Computed values

[r2SCAN meta-GGA] intermetallic TiAuAl2(111) slab (space group No. 123): specific surface energy = 1.63 J m-2
[r2SCAN meta-GGA] In6N4Ni13Pd4Pt(100) slab (space group No. 25), no spin: specific surface energy = 1.34 J m-2
[r2SCAN meta-GGA] ordered Li2MgHf0.5Zr1.5N4(0001) slab (space group No. 166): specific surface energy = 0.52 J m-2
[r2SCAN+rVV10] lithium palladium scandium telluride LiPd2ScTe2 (space group No. 166), (0001) surface: specific surface energy = 0.49 J m-2
[r2SCAN meta-GGA] niobium manganese silicide NbMnSi (space group No. 189), (11-21) surface: specific surface energy = 2.02 J m-2
[r2SCAN+rVV10] magnesium bismuth telluride Mg5Bi2Te2 (space group No. 137), (101) surface (remark: may be polar): specific surface energy = 0.52 J m-2
[r2SCAN meta-GGA] La8Pd9Se12 (space group I-42d), (001) surface: specific surface energy = 0.54 J m-2
[r2SCAN meta-GGA] La2Ir5Ga2 (space group R-3m), (10-10) surface: specific surface energy = 1.83 J m-2
[r2SCAN+rVV10] Hf2Pt2SnGe (space group R3m), (01-12) surface: specific surface energy = 2.01 J m-2
[r2SCAN+rVV10] molybdenum sulfide MoS3 (space group No. 40), (001) surface (remark: perhaps lowered by a distortion): specific surface energy = 0.14 J m-2
[r2SCAN meta-GGA] nickel gallium germanide NiGaGe (space group No. 166), (01-15) surface, no spin: specific surface energy = 1.16 J m-2
[r2SCAN meta-GGA] A15 Zr3Sn (space group Pm-3n), (210) surface: specific surface energy = 1.58 J m-2
[r2SCAN meta-GGA] Zn26PtO27 (space group I4/mmm), (110) surface: specific surface energy = 0.86 J m-2
[r2SCAN meta-GGA] TaMo4Ga (space group Cmmm), (131) surface: specific surface energy = 2.49 J m-2
[r2SCAN meta-GGA] Gd7HfO32SiV7(100) slab (space group No. 42): specific surface energy = 0.65 J m-2
[r2SCAN+rVV10] LiMg2Al9Sb8Te4 (space group I222), (120) surface (remark: perhaps lowered by a distortion): specific surface energy = 0.69 J m-2
[r2SCAN meta-GGA] Eu3GaO (space group Pm-3m), (221) surface: specific surface energy = 0.79 J m-2
[DFT (PBEsol)] ruthenium silicide RuSi (space group No. 62), (001) surface: specific surface energy = 2.37 J m-2
[r2SCAN meta-GGA] CN4Sc5(001) slab (space group No. 87): specific surface energy = 1.41 J m-2
[r2SCAN meta-GGA] barium copper silicide Ba3Cu4Si2 (space group No. 65), (010) surface: specific surface energy = 0.62 J m-2
[r2SCAN meta-GGA] Ga3MnNb11O36W(001) slab (space group No. 1): specific surface energy = 0.61 J m-2
[r2SCAN meta-GGA] sodium copper tin telluride NaCuSnTe2 (space group No. 62), (001) surface: specific surface energy = 0.17 J m-2
[r2SCAN meta-GGA] barium tin oxide Ba5Sn2O9 (space group No. 12), (001) surface, another cut (remark: may be polar): specific surface energy = 0.84 J m-2
[r2SCAN meta-GGA] P16SiSr8Zn15(0001) slab (space group No. 156): specific surface energy = 0.47 J m-2
[r2SCAN meta-GGA] CsTa13GaTe4 (space group Pmmm), (001) surface: specific surface energy = 0.21 J m-2
[r2SCAN meta-GGA] O5SbTa(100) slab (space group No. 14): specific surface energy = 1.07 J m-2
[r2SCAN+rVV10] KWO3 (space group P63/mmc), (10-12) surface: specific surface energy = 1.29 J m-2
[r2SCAN meta-GGA] N2SiTi3(20-21) slab (space group No. 194): specific surface energy = 1.81 J m-2
[r2SCAN meta-GGA] ZnBePN3 (space group Cc), (010) surface: specific surface energy = 1.73 J m-2
[r2SCAN meta-GGA] BiCo2SnTiV(101) slab (space group No. 115), no spin (remark: may be polar): specific surface energy = 1.78 J m-2
[r2SCAN meta-GGA] lithium nickel germanide LiNiGe (space group No. 194), (0001) surface, no spin: specific surface energy = 0.74 J m-2
[r2SCAN meta-GGA] strontium gallium oxide Sr2Ga2O5 (space group No. 14), (100) surface (remark: perhaps lowered by a distortion): specific surface energy = 0.81 J m-2